DFT results

compound  method  remark  out-of-plane migration barrier through the layer, starting at the deepest site [eV]
single Nb atom on freestanding GaS monolayer with one S vacancy in the top S layer  rev-vdW-DF2 on r2SCAN+rVV10 geometries  not checked against measurements; the atom pulls one of the sheet's from its place; leaving the opening costs more  2.64
free-standing monolayer 1H-MoS₂ with a 21.8°, S-S-bonded 5-7 tilt boundary and one adsorbed V atom  rev-vdW-DF2 on r2SCAN+rVV10 geometries  not checked against measurements; leaving the opening costs more  2.26
single Zn atom on freestanding pristine monolayer 1T-PtSe₂  rev-vdW-DF2 on r2SCAN+rVV10 geometries  not checked against measurements  2.13
one Ir atom on free-standing pristine monolayer InSe  HSE06+rVV10 on r2SCAN+rVV10 geometries  not checked against measurements  2.29
single W atom on unsupported 1H-phase WS₂ monolayer with one substitutional O at an upper-face S site  RPBE on r2SCAN+rVV10 geometries  not checked against measurements; assumes that the spin changes freely; a lower state that displaces an atom of the sheet isn't counted  3.98
single Rh atom on freestanding pristine monolayer 1T-PtS₂  RPBE on r2SCAN+rVV10 geometries  not checked against measurements; may not be converged  2.47
single Nb atom on freestanding pristine monolayer 1H-MoSe₂  r2SCAN+rVV10  not checked against measurements; assumes that the spin changes freely; a lower state that displaces an atom of the sheet isn't counted  1.71
one Cu atom on free-standing pristine hexagonal bilayer SiO2  HSE06+rVV10 on r2SCAN+rVV10 geometries  not checked against measurements  0.38
single Ta atom on freestanding 1T-PtS₂ monolayer with two S vacancies at nearest sites on opposite faces  rev-vdW-DF2 on r2SCAN+rVV10 geometries  not checked against measurements; may not be converged; the empty opening is metastable; a lower state that displaces an atom of the sheet isn't counted  1.83
Hf single atom + V_S(top) in free-standing 1T-PtS₂ monolayer  r2SCAN+rVV10  not checked against measurements; assumes that the spin changes freely; a lower state that displaces an atom of the sheet isn't counted; a site away from the opening is lower  3.63
one Sr atom on free-standing monolayer 1T-SnS2 with one S vacancy in the upper face  rev-vdW-DF2 on r2SCAN+rVV10 geometries  not checked against measurements; the highest hop lies on one face, not in the crossing  1.64
one Al atom on free-standing monolayer 1H-MoS2 with two S vacancies, one in each face and as close as they can be, at 2% biaxial tension  rev-vdW-DF2 on r2SCAN+rVV10 geometries  not checked against measurements  1.88
one Mo atom on free-standing monolayer 1H-MoS2 with O in place of one S of the upper face  rev-vdW-DF2 on r2SCAN+rVV10 geometries  not checked against measurements; assumes that the spin changes freely  3.35
Ru/1H-MoSe₂ free-standing monolayer with a four-Se vacancy cluster made of two adjacent empty columns (one Ru atom)  rev-vdW-DF2 on r2SCAN+rVV10 geometries  not checked against measurements; leaving the opening costs more  0.87
single Ir atom on unsupported 1H-phase TaS₂ monolayer with one substitutional O at an upper-face S site  rev-vdW-DF2  not checked against measurements  3.25
single Ti atom on unsupported 1H-phase MoSe₂ monolayer with one substitutional O at an upper-face Se site  HSE06+rVV10 on r2SCAN+rVV10 geometries  not checked against measurements; assumes that the spin changes freely  1.60
one V atom on free-standing pristine monolayer 1H-WSe2  r2SCAN+rVV10  not checked against measurements; the top is a crossing of two electronic states; assumes that the spin changes freely; a lower state that displaces an atom of the sheet isn't counted  1.46
one Re atom on free-standing pristine monolayer InSe  rev-vdW-DF2 on r2SCAN+rVV10 geometries  not checked against measurements; may not be converged  3.28
one Mg atom on a perfect InSe monolayer without a substrate  rev-vdW-DF2 on r2SCAN+rVV10 geometries  not checked against measurements; may not be converged  1.43
one Y atom on free-standing pristine monolayer 1T-PtSe2  HSE06+rVV10 on r2SCAN+rVV10 geometries  not checked against measurements; may not be converged  2.36
one Nb atom on free-standing graphene with a four-atom hole (one C and its three neighbours) whose 6 rim atoms each carry one H  rev-vdW-DF2 on r2SCAN+rVV10 geometries  not checked against measurements; leaving the opening costs more; a lower state that displaces an atom of the sheet isn't counted  0.28